| crystal | theory | shortest bond from adsorbate Ta to surface Si [Å] | shortest bond from adsorbate Ta to surface Ta [Å] | shortest bond from adsorbate C to surface Ta [Å] | shortest bond from adsorbate H to surface Ta [Å] | Ta-C bond length within the adsorbate [Å] | longest C-H bond length within the adsorbate [Å] |
|---|---|---|---|---|---|---|---|
| Ta(CH3)Cl adsorbed on Si-terminated TaSi2(10-12) | rev-vdW-DF2 | 2.56 | 2.98 | 2.61 | 2.21 | 2.23 | 1.13 |